When Ba2ZrTiO6 (space group P4/mmm) is calculated with revTPSS, the calculated smallest direct gap is 2.095 eV. When CoNi₄Si₁₀ (space group R3̄m, rhombohedral) (+1.2% equibiaxial strain in (0001)) is calculated with LDA, the lattice constant a is 3.817 Å, the lattice constant c is 45.88 Å, the density is 4.944 g/cm³, the mean distance to the nearest neighbour is 2.297 Å, the shortest distance from Ni to its first shell of neighbours is 2.294 Å and the longest distance from Ni to its first shell of neighbours is 2.354 Å. When Sr2WO4 (space group I4/mmm) is calculated with PBEsol, the density of states within about 0.2 eV of the Fermi level is 0.326 states/eV per atom. We ran rev-vdW-DF2 on CGe₂Pb (space group P3m1, trigonal) (at a pressure of 1.5 GPa) and found that its volume is 19.2 Å³ per atom.